Computed values

bare W(110) vs. amorphous Si3N4, NH2 and NH densities 4.3 and 4.3 nm⁻², initial uptake of (diisopropylamino)silane after the inhibitor (dimethylamino)trimethylsilane (100 Pa; a full layer wherever it stays), precursor supplied at 10 Pa by transition-state theory on r2SCAN+rVV10 (no better than guessing on published processes) (remark: this method missed its lab check on sticking probabilities; first steps on ideal surfaces, not a film's selectivity; one patch of a glass that a learned potential made; the slab has a lower form; this approach missed its lab check on selectivity; uptake on Si3N4 may be too low; uptake on W(110) may be too high) => log10 of the W(110)/Si3N4 uptake rate ratio at 150 °C 12.6, log10 of the W(110)/Si3N4 uptake rate ratio at 250 °C 11.4, log10 of the W(110)/Si3N4 uptake rate ratio at 350 °C 10.6